Calculated properties

At the hybrid DFT (HSE06) level, a neutral missing Lu atom (v_Lu) in Lu₂GeSiO₇ (Cm) (relative to the pure elements, supercell of 33 atoms) (remark: doubtful) shows a formation energy E_f of 15.63 eV.